Relaxed structures from a DFT study of interstitial O near the interface of SiO2 on Si0.5Ge0.5(001) strained to Si

They can include metastable forms and reference structures, such as a clean host or a free molecule. Learned potentials proposed many of the starting structures, and made any amorphous part.

A periodic cell (Ge44H6O70Si89, charge -2), relaxed in r2SCAN:
209
Lattice="10.8886 0 0 0 10.8886 0 0.5626 0.159 30.5215" pbc="T T T"
O 2.86 8.102 0.175
O 8.446 2.722 0.277
Si 3.9 9.367 0.517
Si 7.331 1.555 0.6
Si 4.457 4.155 0.595
Si 1.684 7.064 0.593
Si 1.372 1.221 0.721
Si 7.512 7.346 0.742
Si 9.161 9.092 0.715
Si 9.521 3.817 0.847
Si 2.818 5.372 1.844
Ge 5.599 8.252 1.865
Ge 5.758 2.758 1.98
Si 8.335 5.506 1.988
Ge 0.143 8.227 1.972
Si 2.803 10.813 2.03
Si 8.254 10.821 2.03
Ge 0.145 2.623 2.175
Ge 4.22 1.376 3.313
Ge 4.223 6.771 3.264
Si 1.562 4.074 3.39
Si 7.029 4.134 3.43
Ge 9.713 6.8 3.434
Si 6.875 9.539 3.424
Ge 9.599 1.254 3.502
Si 1.472 9.548 3.458
Si 2.88 8.157 4.727
Si 2.912 2.753 4.774
Si 8.324 2.753 4.827
Ge 0.181 5.391 4.836
Ge 5.55 5.413 4.788
Si 8.298 8.205 4.777
Ge 5.537 10.887 4.827
Ge 0.101 10.803 4.919
Ge 1.539 1.374 6.193
Ge 6.96 1.382 6.221
Si 4.2 4.08 6.226
Si 9.665 4.059 6.235
Ge 1.573 6.809 6.207
Ge 6.964 6.813 6.187
Si 4.157 9.507 6.191
Si 9.589 9.485 6.277
Ge 0.161 2.739 7.648
Ge 5.587 2.763 7.641
Si 2.868 5.414 7.635
Si 8.295 5.404 7.594
Ge 0.145 8.166 7.628
Ge 5.573 8.206 7.611
Si 2.831 10.846 7.602
Si 8.271 10.865 7.644
Ge 4.17 1.354 8.997
Si 1.54 4.078 9.046
Si 6.98 4.094 9.044
Ge 4.198 6.81 9.049
Ge 9.638 6.764 9.016
Si 1.504 9.527 9.035
Si 6.932 9.543 9.046
Ge 9.627 1.351 9.053
Si 2.879 2.741 10.436
Ge 11.021 5.382 10.445
Si 2.845 8.209 10.444
Si 8.289 8.168 10.385
Ge 5.533 10.887 10.441
Si 8.298 2.757 10.464
Ge 5.595 5.416 10.461
Ge 11.015 10.843 10.467
Ge 1.549 1.361 11.85
Ge 1.526 6.782 11.84
Si 9.583 9.482 11.808
Ge 6.899 1.404 11.865
Si 4.209 4.071 11.86
Si 9.65 4.07 11.881
Ge 6.994 6.816 11.862
Si 4.152 9.573 11.855
Ge 10.944 8.12 13.207
Ge 5.569 8.245 13.197
Si 8.207 10.809 13.167
Ge 11.059 2.735 13.263
Si 2.894 5.411 13.251
Si 8.326 5.418 13.286
Si 2.848 10.892 13.323
Ge 5.544 2.794 13.372
Ge 9.593 1.252 14.499
Ge 4.25 6.848 14.623
Si 1.438 9.45 14.558
Si 1.575 4.084 14.664
Si 7 4.152 14.742
Si 6.896 9.545 14.664
Ge 4.149 1.4 14.831
Ge 9.625 6.784 14.761
Si 10.914 10.725 15.868
Si 8.356 2.66 15.959
Si 2.78 8.166 15.964
Ge 11.108 5.393 16.106
Ge 5.795 5.711 16.127
Si 8.24 8.239 16.075
Si 2.994 2.996 16.239
Ge 5.594 10.882 16.179
O 1.051 0.876 16.611
Si 10.058 3.605 17.246
Si 7.292 1.169 17.415
Si 4.213 4.603 17.374
Si 1.808 6.594 17.414
Si 3.957 9.589 17.362
Si 9.413 9.754 17.364
O 2.266 2.654 17.725
Si 0.771 1.996 17.754
Ge 6.926 7.192 17.774
O 3.048 5.642 17.917
O 8.389 10.932 17.903
H 3.037 10.548 18.035
H 9.623 4.003 18.595
O 6.79 2.022 18.707
O 4.999 3.98 18.653
O 1.109 7.237 18.735
O 9.984 8.967 18.681
Si 5.317 8.555 18.906
O 11.164 1.227 19.081
Si 6.32 3.413 19.394
O 7.542 4.489 19.384
O 9.599 6.421 19.435
Si 10.624 7.692 19.464
Si 8.017 6.036 19.639
O 5.888 9.87 19.71
O 4.774 7.512 20.053
Si 10.926 1.247 20.693
O 5.888 3.116 20.896
O 10.985 8.169 20.957
O 9.362 1.208 21.109
O 0.741 2.607 21.179
O 7.755 6.344 21.212
Si 5.674 10.415 21.241
O 4.696 0.807 21.327
O 0.73 10.773 21.252
O 3.318 2.995 21.526
Si 4.593 7.666 21.672
Si 4.77 2.361 21.789
O 7.106 10.835 21.774
O 1.623 4.966 21.937
Si 10.944 9.466 21.947
O 3.071 7.257 22.015
O 4.948 9.202 22.048
Si 1.84 3.347 22.097
Si 8.594 0.316 22.278
O 9.404 9.783 22.294
O 5.572 6.686 22.488
Si 7.069 6.105 22.679
Si 2.37 6.066 22.865
O 7.051 4.544 23.094
O 5.267 2.558 23.307
O 0.879 9.14 23.285
O 8.558 1.065 23.648
O 1.597 2.796 23.585
O 3.521 5.242 23.635
O 7.812 6.946 23.836
O 1.386 6.685 23.974
Si 6.308 3.513 24.132
H 2.023 3.185 24.358
Si 0.73 8.072 24.491
O 10.081 7.769 24.782
O 7.273 2.633 25.017
O 5.447 4.451 25.141
Si 3.991 5.117 25.174
Si 8.658 7.171 25.204
Si 8.141 1.245 25.325
O 7.319 10.642 25.308
O 9.761 1.515 25.668
O 2.859 4.157 25.826
O 1.442 8.635 25.803
O 4.041 6.56 25.87
O 8.836 5.745 25.962
O 5.481 8.766 26.082
O 7.975 8.226 26.211
Si 6.933 9.474 26.351
H 2.885 10.629 26.374
O 0.886 2.687 26.702
Si 4.611 7.675 26.904
Si 10.244 2.192 27.039
Si 2.236 9.454 26.96
O 7.879 1.436 27.082
Si 2.123 3.577 27.149
O 9.511 3.6 27.456
Si 9.048 5.139 27.453
O 3.338 8.419 27.565
O 3.172 2.637 27.922
O 5.265 4.256 27.902
O 6.897 10.087 27.853
O 5.517 6.891 28.006
O 5.505 1.576 28.083
O 1.709 4.839 28.07
O 1.186 9.92 28.098
Si 6.929 0.796 28.201
O 10.22 6.029 28.185
O 10.42 1.133 28.281
O 7.663 5.311 28.276
Si 4.661 2.854 28.491
Si 6.088 5.487 28.569
Si 0.629 5.55 29.032
Si 11.083 10.768 29.048
O 7.496 1.076 29.701
O 9.982 9.736 29.674
O 1.397 6.76 29.784
H 7.82 7.234 29.833
O 4.965 10.398 29.869
O 4.549 3.132 30.089
O 11.002 4.486 30.13
O 5.835 5.411 30.188
H 2.576 2.302 30.312
O 0.966 0.39 30.374

A periodic cell (Ge44H6O70Si89), relaxed in r2SCAN:
209
Lattice="10.8886 0 0 0 10.8886 0 0.5626 0.159 30.5215" pbc="T T T"
O 2.84 8.212 0.132
O 0.163 0.107 0.28
O 8.37 2.7 0.272
Si 1.68 7.138 0.576
Si 3.898 9.367 0.638
Si 9.875 9.924 0.608
Si 6.703 6.514 0.714
Si 1.295 1.169 0.773
Si 4.449 4.237 0.752
Si 7.29 1.601 0.858
Si 9.406 3.82 0.888
Si 2.817 5.498 1.897
Ge 5.541 8.188 1.929
Ge 0.118 8.263 1.936
Si 8.366 0.015 2.126
Ge 0.168 2.72 2.14
Ge 5.712 2.813 2.138
Si 8.17 5.356 2.132
Si 2.8 10.858 2.081
Ge 9.615 6.847 3.345
Ge 4.194 1.385 3.399
Si 1.561 4.133 3.398
Ge 4.161 6.824 3.404
Si 6.962 9.506 3.377
Si 1.465 9.526 3.48
Ge 9.675 1.356 3.575
Si 6.957 4.098 3.655
Si 2.875 2.784 4.815
Ge 0.121 5.441 4.782
Si 2.834 8.193 4.83
Si 8.294 8.199 4.804
Ge 5.572 10.847 4.798
Si 8.333 2.738 4.947
Ge 5.51 5.463 4.908
Ge 0.137 10.834 4.941
Ge 1.546 1.39 6.244
Ge 1.51 6.804 6.233
Si 4.179 9.527 6.224
Ge 6.956 1.329 6.259
Si 4.164 4.085 6.282
Si 9.675 4.103 6.267
Ge 6.968 6.842 6.251
Si 9.601 9.5 6.277
Si 8.301 5.421 7.634
Si 2.856 10.868 7.631
Ge 5.58 2.748 7.652
Ge 0.157 2.757 7.673
Si 2.822 5.414 7.665
Ge 5.57 8.223 7.657
Ge 11.013 8.177 7.655
Si 8.276 10.839 7.675
Ge 4.178 1.359 9.037
Si 6.981 4.082 9.048
Si 1.513 9.531 9.037
Ge 9.625 1.351 9.062
Si 1.53 4.074 9.087
Ge 4.183 6.804 9.056
Ge 9.635 6.775 9.054
Si 6.938 9.537 9.088
Si 2.842 8.207 10.449
Si 8.284 8.159 10.423
Si 2.878 2.737 10.465
Si 8.295 2.748 10.471
Ge 5.589 5.402 10.457
Ge 11.015 5.381 10.469
Ge 11.021 10.841 10.467
Ge 5.543 10.888 10.467
Ge 1.534 6.776 11.844
Si 9.594 9.478 11.819
Ge 1.55 1.343 11.86
Ge 6.912 1.398 11.881
Si 4.219 4.062 11.872
Si 9.648 4.054 11.888
Ge 6.989 6.79 11.873
Si 4.157 9.559 11.86
Si 2.903 5.406 13.247
Ge 10.95 8.105 13.206
Ge 5.569 8.223 13.196
Si 8.217 10.798 13.176
Ge 11.054 2.712 13.265
Si 8.325 5.393 13.291
Si 2.853 10.87 13.324
Ge 5.557 2.781 13.377
Ge 9.595 1.236 14.514
Si 1.585 4.063 14.638
Ge 4.257 6.83 14.626
Si 1.449 9.423 14.553
Si 6.906 9.517 14.656
Ge 4.169 1.369 14.816
Si 7.012 4.127 14.753
Ge 9.636 6.758 14.75
Si 10.932 10.701 15.86
Si 8.361 2.637 15.983
Si 2.788 8.144 15.963
Ge 11.121 5.361 16.083
Ge 5.808 5.691 16.115
Si 8.259 8.214 16.059
Si 3.027 2.982 16.19
Ge 5.603 10.846 16.169
O 1.095 0.855 16.56
Si 10.089 3.576 17.24
Si 7.298 1.119 17.413
Si 4.229 4.575 17.35
Si 1.822 6.552 17.388
Si 3.969 9.559 17.362
Si 9.434 9.721 17.356
Si 0.823 1.978 17.699
O 2.312 2.639 17.679
Ge 6.949 7.151 17.748
O 3.063 5.607 17.896
O 8.406 10.893 17.899
H 3.062 10.516 18.052
O 4.997 3.918 18.623
H 9.71 3.967 18.609
O 6.763 1.933 18.716
O 1.108 7.175 18.708
O 9.99 8.916 18.669
Si 5.345 8.505 18.881
O 0.372 1.201 19.036
O 7.557 4.402 19.291
Si 6.317 3.35 19.36
O 9.593 6.365 19.426
Si 10.627 7.627 19.433
Si 8.014 5.948 19.585
O 5.944 9.819 19.678
O 4.805 7.478 20.045
Si 10.953 1.221 20.622
O 9.356 1.179 20.934
O 5.89 3.092 20.879
O 11.021 8.102 20.921
O 4.655 0.774 21.215
O 0.704 2.575 21.198
O 7.701 6.182 21.159
Si 5.654 10.4 21.173
O 0.709 10.742 21.216
O 3.294 2.942 21.445
Si 4.742 2.314 21.714
Si 4.614 7.657 21.658
O 7.049 10.92 21.75
O 1.709 4.946 21.855
Si 10.911 9.418 21.863
Si 1.846 3.332 22.046
O 3.084 7.276 22.001
O 4.966 9.199 22.018
Si 8.595 0.269 22.058
O 9.332 9.715 22.079
O 5.588 6.694 22.502
Si 7.052 6.025 22.643
Si 2.358 6.077 22.812
O 6.92 4.49 23.149
O 5.176 2.481 23.262
O 0.742 9.153 23.267
O 8.713 1.003 23.47
O 1.633 2.853 23.574
O 3.49 5.359 23.718
O 7.943 6.818 23.717
O 1.218 6.638 23.786
Si 6.158 3.441 24.133
H 2.039 3.338 24.296
Si 0.674 8.019 24.414
O 10.065 7.765 24.885
Si 8.162 1.213 24.974
O 7.161 2.498 24.964
O 5.291 4.288 25.215
Si 3.996 5.257 25.244
Si 8.642 7.082 25.154
O 7.422 10.778 25.518
O 1.605 8.474 25.627
O 9.482 1.667 25.793
O 8.849 5.628 25.901
O 4.372 6.684 25.89
O 2.746 4.505 25.985
O 7.766 8.015 26.095
O 5.69 9.043 26.52
H 2.661 10.634 26.458
O 0.87 2.747 26.726
Si 7.415 9.563 26.657
Si 2.109 9.346 26.895
Si 4.746 7.858 26.99
Si 10.241 2.236 27.079
O 9.129 9.733 27.103
Si 2.114 3.652 27.199
Si 9.111 5.162 27.418
O 3.318 8.447 27.549
O 9.449 3.584 27.587
O 3.295 2.731 27.805
O 0.834 9.641 27.867
O 5.467 4.287 28.048
O 10.346 6.049 28.028
Si 10.214 10.246 28.134
O 7.013 10.269 28.134
O 10.318 1.021 28.155
O 5.476 6.966 28.215
O 7.776 5.491 28.307
O 5.492 1.601 28.396
O 1.693 4.665 28.378
Si 4.678 2.961 28.574
Si 6.21 5.603 28.589
Si 6.175 0.299 29.091
Si 0.6 5.601 29.084
O 9.826 9.737 29.669
O 1.425 6.812 29.767
O 5.026 10.33 29.873
H 2.426 1.928 30.077
O 4.423 3.389 30.139
H 7.967 7.261 30.074
O 7.178 0.942 30.182
O 10.723 4.761 30.222
O 6.118 5.534 30.358

A periodic cell (Ge44H6O70Si89), relaxed in r2SCAN:
209
Lattice="10.8886 0 0 0 10.8886 0 0.5626 0.159 30.5215" pbc="T T T"
O 0.755 10.577 0.122
O 2.894 8.131 0.194
O 8.367 2.662 0.268
Si 4.407 4.184 0.643
Si 1.71 7.07 0.645
Si 3.993 9.267 0.681
Si 1.488 1.027 0.777
Si 7.298 1.518 0.782
Si 9.484 3.736 0.83
Si 7.552 7.262 0.848
Si 9.169 9.011 0.889
Si 2.827 5.389 1.917
Ge 5.734 2.791 2.046
Ge 5.67 8.167 1.985
Ge 0.189 2.54 2.086
Si 8.384 5.421 2.071
Ge 0.183 8.179 2.075
Si 2.96 10.803 2.149
Si 8.298 10.799 2.149
Ge 4.312 1.375 3.441
Si 1.565 4.008 3.387
Ge 4.234 6.74 3.358
Ge 9.681 1.246 3.547
Si 7.045 4.113 3.504
Ge 9.763 6.727 3.509
Si 1.545 9.51 3.51
Si 6.917 9.514 3.521
Si 2.924 2.733 4.819
Si 2.918 8.134 4.811
Si 8.345 8.153 4.832
Si 8.368 2.724 4.867
Ge 0.226 5.316 4.888
Ge 5.59 5.399 4.864
Ge 5.601 10.861 4.932
Ge 0.176 10.791 4.957
Ge 1.58 1.357 6.255
Ge 7.03 1.361 6.287
Si 9.694 4.024 6.29
Si 4.225 4.056 6.267
Ge 1.607 6.759 6.251
Ge 7.002 6.795 6.254
Si 4.194 9.486 6.263
Si 9.647 9.459 6.299
Si 8.332 5.379 7.641
Ge 0.189 2.71 7.699
Ge 5.625 2.742 7.674
Si 2.908 5.387 7.684
Ge 0.183 8.133 7.658
Ge 5.61 8.185 7.667
Si 2.868 10.83 7.656
Si 8.336 10.833 7.686
Ge 4.21 1.338 9.034
Ge 9.669 1.323 9.102
Si 1.572 4.055 9.083
Si 7.012 4.073 9.08
Ge 9.674 6.745 9.051
Ge 4.234 6.787 9.091
Si 1.536 9.501 9.066
Si 6.975 9.526 9.08
Si 8.322 8.147 10.414
Si 2.914 2.722 10.466
Si 8.332 2.736 10.491
Ge 5.632 5.397 10.495
Ge 11.056 5.363 10.472
Si 2.88 8.19 10.472
Ge 11.055 10.816 10.504
Ge 5.575 10.874 10.466
Si 9.61 9.465 11.831
Ge 1.584 1.342 11.874
Ge 6.932 1.392 11.887
Si 4.241 4.056 11.882
Si 9.682 4.054 11.902
Ge 1.557 6.767 11.859
Ge 7.028 6.801 11.89
Si 4.188 9.561 11.873
Ge 10.967 8.099 13.215
Ge 5.604 8.237 13.213
Si 8.232 10.794 13.181
Ge 11.086 2.715 13.279
Si 2.925 5.399 13.261
Si 8.36 5.404 13.305
Si 2.883 10.877 13.34
Ge 5.581 2.784 13.384
Ge 9.608 1.242 14.51
Ge 4.276 6.842 14.625
Si 1.456 9.434 14.551
Si 1.602 4.074 14.664
Si 6.925 9.539 14.682
Ge 4.189 1.394 14.83
Si 7.031 4.142 14.755
Ge 9.654 6.775 14.776
Si 10.945 10.721 15.861
Si 8.382 2.652 15.977
Si 2.789 8.149 15.951
Ge 11.137 5.382 16.106
Ge 5.83 5.715 16.121
Si 8.284 8.244 16.087
Si 3.043 3 16.216
Ge 5.624 10.885 16.188
O 1.104 0.903 16.532
Si 10.089 3.603 17.253
Si 3.954 9.593 17.32
Si 7.321 1.165 17.437
Si 4.244 4.611 17.356
Si 1.832 6.58 17.41
Si 9.454 9.762 17.38
Si 0.827 2.003 17.691
O 2.321 2.651 17.706
Ge 6.951 7.195 17.767
O 3.078 5.638 17.917
O 8.418 10.928 17.928
H 3.044 10.537 18.028
O 5.033 3.978 18.631
H 9.671 3.984 18.615
O 6.829 2.018 18.742
O 1.122 7.211 18.735
O 10.013 8.973 18.708
Si 5.303 8.545 18.844
O 0.36 1.179 19.002
Si 6.344 3.423 19.387
O 7.566 4.497 19.425
O 9.603 6.431 19.488
Si 10.65 7.682 19.465
Si 8.015 6.056 19.649
O 5.848 9.878 19.654
O 4.734 7.525 20.007
Si 10.926 1.24 20.578
O 9.328 1.156 20.892
O 5.862 3.147 20.889
O 11.048 8.164 20.958
O 0.638 2.628 21.12
O 7.707 6.392 21.222
Si 5.592 10.43 21.158
O 0.724 10.808 21.23
O 4.65 0.843 21.269
O 3.233 3.017 21.432
Si 4.512 7.704 21.607
Si 4.691 2.401 21.707
O 7.04 10.813 21.721
O 1.547 4.994 21.857
O 2.988 7.294 21.949
Si 10.964 9.482 21.897
Si 8.567 0.266 22.026
Si 1.758 3.376 22.006
O 4.852 9.245 21.989
O 9.392 9.771 22.186
O 5.479 6.745 22.466
Si 6.981 6.197 22.663
Si 2.279 6.102 22.779
O 6.942 4.642 23.132
O 5.129 2.623 23.252
O 0.859 9.222 23.279
O 8.573 1.088 23.401
O 1.523 2.845 23.513
O 3.424 5.286 23.584
O 7.68 7.074 23.834
O 1.288 6.714 23.891
Si 6.131 3.596 24.078
H 1.978 3.26 24.252
Si 0.677 8.108 24.431
O 10.008 7.873 24.681
Si 8.025 1.325 24.887
O 7.114 2.652 24.928
Si 3.863 5.194 25.127
O 5.285 4.448 25.16
Si 8.574 7.362 25.151
O 7.179 10.923 25.415
O 9.353 1.666 25.734
O 2.695 4.287 25.803
O 4.01 6.656 25.782
O 1.382 8.587 25.787
O 8.718 5.988 25.996
O 7.979 8.513 26.124
O 5.453 8.879 26.169
Si 6.872 9.658 26.394
H 2.764 10.626 26.363
O 0.775 2.706 26.696
Si 10.092 2.408 26.941
Si 4.571 7.706 26.882
Si 2.154 9.422 26.936
Si 2.038 3.623 27.123
O 9.375 3.797 27.32
Si 8.99 5.361 27.456
O 3.298 8.441 27.559
O 3.156 2.694 27.814
O 5.372 4.165 27.941
O 6.88 10.229 27.911
O 5.424 6.855 27.975
O 9.854 1.204 28.05
O 1.626 4.83 28.101
O 1.112 9.851 28.096
O 10.223 6.155 28.178
O 5.358 1.48 28.347
O 7.642 5.466 28.333
Si 4.58 2.878 28.55
Si 6.055 5.494 28.595
Si 6.155 0.244 29.038
O 10.848 1.221 29.119
Si 0.581 5.594 29.064
Si 11.265 10.519 29.351
O 1.419 6.744 29.836
O 10.043 9.579 29.825
H 7.848 7.229 29.928
O 5.123 10.194 29.868
O 7.265 0.889 30.008
H 2.552 1.932 30.144
O 4.357 3.23 30.119
O 10.85 4.518 30.083
O 5.778 5.426 30.203

A periodic cell (Ge44H6O70Si89, charge -1, net moment 1 μB), relaxed in r2SCAN:
209
Lattice="10.8886 0 0 0 10.8886 0 0.5626 0.159 30.5215" pbc="T T T"
O 2.84 8.119 0.204
O 8.447 2.726 0.286
Si 3.904 9.347 0.538
Si 7.329 1.554 0.587
Si 4.451 4.157 0.571
Si 1.667 7.058 0.587
Si 1.366 1.212 0.684
Si 7.497 7.347 0.724
Si 9.148 9.096 0.693
Si 9.526 3.82 0.831
Si 2.816 5.368 1.838
Ge 5.604 8.223 1.919
Ge 5.749 2.76 1.963
Si 8.327 5.508 1.997
Ge 0.121 8.223 1.964
Si 8.25 10.821 2.025
Si 2.797 10.845 2.051
Ge 0.156 2.617 2.173
Ge 4.23 1.389 3.319
Ge 4.202 6.753 3.275
Si 1.562 4.075 3.387
Si 7.021 4.125 3.417
Ge 9.705 6.802 3.437
Si 1.467 9.538 3.438
Si 6.881 9.548 3.435
Ge 9.6 1.254 3.487
Si 2.868 8.152 4.741
Si 2.909 2.757 4.787
Si 8.319 2.75 4.831
Ge 0.178 5.388 4.837
Ge 5.56 5.412 4.799
Si 8.299 8.204 4.793
Ge 5.535 10.891 4.839
Ge 0.105 10.81 4.916
Ge 1.538 1.373 6.196
Ge 6.959 1.382 6.228
Si 4.201 4.083 6.232
Si 9.661 4.058 6.233
Ge 1.563 6.803 6.216
Ge 6.963 6.815 6.196
Si 4.153 9.507 6.193
Si 9.596 9.489 6.28
Si 2.868 5.415 7.645
Si 8.296 5.404 7.605
Ge 0.143 8.165 7.64
Ge 5.566 8.204 7.62
Si 2.831 10.846 7.612
Ge 0.154 2.737 7.655
Ge 5.587 2.764 7.651
Si 8.275 10.868 7.651
Ge 4.169 1.356 9.003
Si 1.537 4.076 9.05
Ge 9.636 6.765 9.024
Si 1.503 9.528 9.042
Si 6.932 9.543 9.047
Ge 9.625 1.352 9.064
Si 6.979 4.095 9.052
Ge 4.195 6.81 9.059
Si 2.877 2.74 10.445
Si 8.285 8.167 10.393
Ge 5.535 10.889 10.446
Si 8.296 2.758 10.475
Ge 5.595 5.418 10.471
Ge 11.021 5.383 10.452
Si 2.842 8.209 10.455
Ge 11.016 10.844 10.477
Ge 1.524 6.781 11.848
Si 9.582 9.482 11.813
Ge 1.548 1.361 11.858
Ge 6.897 1.405 11.872
Si 4.207 4.071 11.866
Si 9.65 4.071 11.888
Ge 6.993 6.817 11.872
Si 4.153 9.574 11.861
Ge 10.941 8.119 13.214
Ge 5.568 8.245 13.206
Si 8.206 10.808 13.172
Ge 11.058 2.735 13.272
Si 2.894 5.411 13.259
Si 8.327 5.42 13.294
Si 2.849 10.893 13.33
Ge 5.543 2.795 13.38
Ge 9.589 1.252 14.503
Ge 4.25 6.847 14.63
Si 1.438 9.449 14.561
Si 1.575 4.085 14.671
Si 6.999 4.153 14.748
Si 6.897 9.546 14.671
Ge 4.149 1.4 14.838
Ge 9.625 6.784 14.77
Si 10.914 10.727 15.871
Si 8.356 2.661 15.965
Si 2.779 8.166 15.968
Ge 11.109 5.393 16.114
Ge 5.795 5.712 16.133
Si 8.242 8.241 16.081
Si 2.995 2.996 16.246
Ge 5.594 10.883 16.184
O 1.053 0.887 16.597
Si 10.059 3.604 17.253
Si 7.292 1.17 17.421
Si 4.214 4.604 17.381
Si 1.808 6.596 17.421
Si 3.954 9.591 17.363
Si 9.416 9.756 17.372
O 2.268 2.652 17.729
Si 0.772 1.993 17.755
Ge 6.929 7.193 17.776
O 3.049 5.644 17.918
O 8.389 10.933 17.904
H 3.033 10.552 18.03
H 9.621 4.004 18.6
O 6.79 2.024 18.709
O 5.001 3.982 18.657
O 1.11 7.241 18.74
O 9.986 8.968 18.686
Si 5.316 8.556 18.907
O 11.163 1.208 19.071
Si 6.322 3.414 19.4
O 7.544 4.491 19.383
O 9.601 6.422 19.434
Si 10.626 7.693 19.471
Si 8.02 6.036 19.641
O 5.886 9.873 19.706
O 4.774 7.511 20.049
Si 10.929 1.24 20.685
O 5.892 3.118 20.901
O 10.983 8.169 20.965
O 9.366 1.203 21.102
O 0.745 2.605 21.154
O 7.754 6.351 21.21
Si 5.676 10.413 21.24
O 4.702 0.807 21.33
O 0.736 10.771 21.252
O 3.32 2.992 21.525
Si 4.591 7.666 21.668
Si 4.772 2.361 21.791
O 7.113 10.823 21.769
O 1.624 4.965 21.916
O 3.067 7.26 22.009
O 4.949 9.201 22.044
Si 10.951 9.468 21.953
Si 1.837 3.346 22.081
Si 8.597 0.317 22.272
O 9.414 9.79 22.31
O 5.567 6.684 22.486
Si 7.065 6.108 22.675
Si 2.366 6.063 22.849
O 7.055 4.549 23.092
O 5.268 2.562 23.31
O 0.889 9.139 23.29
O 8.548 1.08 23.636
O 1.578 2.801 23.57
O 3.519 5.241 23.62
O 7.806 6.954 23.833
O 1.382 6.674 23.963
Si 6.31 3.519 24.128
H 2.014 3.184 24.338
Si 0.733 8.061 24.483
O 10.082 7.766 24.78
O 7.273 2.644 25.022
O 5.447 4.462 25.137
Si 3.99 5.123 25.156
Si 8.657 7.174 25.195
Si 8.142 1.254 25.307
O 7.323 10.65 25.308
O 9.762 1.514 25.659
O 2.861 4.163 25.817
O 1.444 8.607 25.806
O 4.035 6.565 25.859
O 8.831 5.746 25.956
O 5.486 8.769 26.075
O 7.98 8.228 26.21
Si 6.939 9.476 26.342
H 2.871 10.623 26.356
O 0.888 2.684 26.695
Si 4.614 7.675 26.889
Si 2.235 9.444 26.946
Si 10.245 2.193 27.027
O 7.887 1.448 27.079
Si 2.128 3.573 27.131
Si 9.05 5.14 27.44
O 9.519 3.602 27.456
O 3.35 8.427 27.567
O 6.898 10.089 27.849
O 3.179 2.63 27.902
O 5.283 4.244 27.894
O 5.516 6.887 27.995
O 5.505 1.56 28.104
O 1.718 4.828 28.071
O 1.191 9.91 28.095
Si 6.941 0.797 28.188
O 10.224 6.031 28.176
O 10.426 1.136 28.277
O 7.673 5.315 28.282
Si 4.663 2.85 28.475
Si 6.094 5.485 28.551
Si 0.635 5.55 29.011
Si 11.079 10.76 29.027
O 7.512 1.069 29.694
O 9.971 9.733 29.657
O 1.403 6.76 29.77
H 7.787 7.23 29.822
O 5.022 10.392 29.93
O 4.53 3.135 30.077
O 11.006 4.498 30.126
O 5.832 5.413 30.175
H 2.567 2.28 30.262
O 0.955 0.365 30.375
